Computed values

LiBaRu2O8 (C2/m, no. 12); DFT-HSE06; maximum absolute site-projected moment within Ru spheres 0.61 μ_B; maximum absolute site-projected moment within O spheres 0.13 μ_B
Pb2IrBr8 (P-1, no. 2); DFT-HSE06; maximum absolute site-projected moment within Ir spheres 0.46 μ_B
Ti2Te2O5F5 (P2_1/m, no. 11); DFT-HSE06; maximum absolute site-projected moment within Ti spheres 0.66 μ_B
SrCaCr(PO4)2 (P-1, no. 2); DFT-HSE06; maximum absolute site-projected moment within Cr spheres 3.02 μ_B
Mg2RhIrO6 (R3, no. 146); DFT-HSE06; maximum absolute site-projected moment within Ir spheres 0.86 μ_B; maximum absolute site-projected moment within O spheres 0.13 μ_B; maximum absolute site-projected moment within Rh spheres 0.11 μ_B
CsKBiF6 (P-31c, no. 163); DFT-HSE06; maximum absolute site-projected moment within Bi spheres 0.15 μ_B; maximum absolute site-projected moment within F spheres 0.12 μ_B
Ba2FeTaO6 (barium iron tantalate) (Fm-3m, no. 225); DFT-HSE06; maximum absolute site-projected moment within Fe spheres 4.09 μ_B
CaMnF4 (C2/c, no. 15); DFT-HSE06; maximum absolute site-projected moment within Mn spheres 4.21 μ_B
NaCrF4 (P21/c); DFT-HSE06; maximum absolute site-projected moment within Cr spheres 2.37 μ_B
TaVO4 (P21/c); DFT-HSE06; maximum absolute site-projected moment within V spheres 1.56 μ_B
Li4Mn3FeO8 (R-3m, no. 166); DFT-HSE06; maximum absolute site-projected moment within Fe spheres 4.00 μ_B; maximum absolute site-projected moment within Mn spheres 3.36 μ_B; maximum absolute site-projected moment within O spheres 0.24 μ_B
Na2TlHgCl6 (R3); DFT-HSE06; maximum absolute site-projected moment within Tl spheres 0.26 μ_B